PBEsol+SOC run on orthorhombic La2AlSi (Amm2, no. 38), (010) facet, d_slab = 4.5 Å finished: surface energy = 1.17 J/m2